Sn₃Se₄S₂ (P1̄, no. 2); r2SCAN+D3(BJ) (remark: doubtful); me* 0.36 mₑ
YAl₃N₄ (C2/m, no. 12), (100) facet, 4.9 Å film; MACE-MPA-0 (machine-learned potential); surface energy 1.90 J/m2
beta-Sn₃N₄, C incorporated on the N sublattice (CN) (site 1 of 2), 6.25% C; DFT (LDA); M_tot per cell 0.955 μB; highest spin magnetic moment among all atomic sites 0.582 μB
Cd₃HgSe₂S₂ (Pm, no. 6); PET-MAD-S 1.6+D3(BJ) (machine-learned potential); Hill shear modulus 14.42 GPa; Young's modulus E in the Hill approximation 39.82 GPa; maximum zone-centre vibrational frequency of the computational cell 273.4 cm⁻¹; alloy formation enthalpy from the Pm parent compounds Cd₃HgSe₄ and Cd₃HgS₄ 3.113 meV/atom